DFT results

| Compound | Space group | Case | Functional | Remark | Result |
|---|---|---|---|---|---|
| BaAgBiS3(001) | #11 | 8.8 Å film | r²SCAN | - | E_vac − E_VBM 5.52 eV |
| RhPt3(111) | #221 | 6.7 Å film | v2-sregTM | - | WF 5.61 eV |
| VMoRu(001) | #129 | 9.2 Å film | HSE | - | average DOS within approximately ±0.2 eV of the Fermi level 0.511 states/eV per atom |
| FeWO4Cl | #129 | - | PBEsol+U | not the ground state | total magnetic moment per atom 0.71 μ_B/atom |
| HfRhPtIn | I-4m2 | (100) surface, 6.3 Å film | HSE | doubtful: it includes the strain energy of another functional's geometry | surface energy 1.84 J/m2 |
| AgCrTiS4 | #24 | S-site Te (next to 1 Ag, 2 Cr and 1 Ti), 1 in 16 | r²SCAN | - | substitution energy 1.24 eV |
| Ga2S2Te | I41md | Se substituting for Te, 1 in 6 | HSE | - | theoretical widest DOS gap near the Fermi level EF 3.005 eV; theoretical energy separation between the highest filled and lowest empty states 3.005 eV |
| Au2Cu3 | #166 | neutral Au monovacancy, 35-atom cell, Cu-rich | BEEF-vdW | doubtful: it includes the strain energy of another functional's geometry | E_form 0.86 eV |
| MnAu3(100) | #139 | 8.0 Å film | GGA-PBEsol | - | DOS spin polarization near EF -29.45 %; largest on-site spin moment 4.240 μB |
| Be2In4SiGeN8 | #38 | - | AM05 | - | electron band mass 0.17 m_0 |
| In2GaP2As(010) | #8 | 6.1 Å film | HSE | - | theoretical VBM–CBM gap 1.12 eV |
| Rh4PdPt3O8 | #166 | - | r²SCAN | - | mass density 10.68 g cm⁻³; mean NN distance 2.007 Å; a 6.027 Å; c lattice constant 18.26 Å; average distance d_avg from Pd to the 2 nearest atoms 2.006 Å; average distance d_avg from Pt to the 2 nearest atoms 1.998 Å |
| BaGa2Ge2 | #164 | - | BLYP | - | heat of formation -0.34 eV atom⁻¹ |
| SnTaNbO6(010) | #8 | 7.7 Å film | HSEsol | - | E_vac − E_VBM 6.93 eV |
| CsAgCl3 | I4/mmm | - | GGA-PBEsol | doubtful | average DOS within approximately ±0.4 eV of the Fermi level 0.224 states/eV per atom |
| LiCaBi(100) | #62 | 3.8 Å film | r2SCAN+D3(BJ)-ATM | - | E_vac − E_VBM 3.01 eV |
| Sc2Se3 | P-31c | neutral Se interstitial, 40-atom cell, Se-rich | OFR2 | doubtful: it includes the strain energy of another functional's geometry | E_form 1.23 eV |
| InAt3 | C2/m | - | rVV10 | - | theoretical lowest direct bandgap 0.520 eV |
| La2Ir4CuGa3 | P-4m2 | - | r2SCAN+D3(BJ)-ATM | - | average DOS within approximately ±0.4 eV of the Fermi level 0.426 states/eV per atom |
| RhNbSe2Te2 | #6 | two-dimensional (2D) nanosheet, 2 layers | r2SCAN+rVV10 | - | average DOS within approximately ±0.2 eV of the Fermi level 0.123 states/eV per atom |
| PdNi5(11-20) | #187 | 7.6 Å film | r²SCAN | - | surface energy 1.91 J/m2 |
| TaNbCrRu(110) | #99 | 4.4 Å film | HSE | - | total magnetic moment per atom 0.53 μ_B/atom |
| PtSnNb2S8 | #6 | - | r2SCAN+rVV10 | - | a 8.340 Å; lattice parameter b 3.499 Å; c lattice constant 8.433 Å; mass density 5.115 g cm⁻³; mean NN distance 2.441 Å; angle between the a and c axes of the conventional cell 94.06 ° |
| Fe2Ni3Cu | #123 | - | PET-OMat-S (machine-learned potential) | - | heat of formation -0.03 eV atom⁻¹ |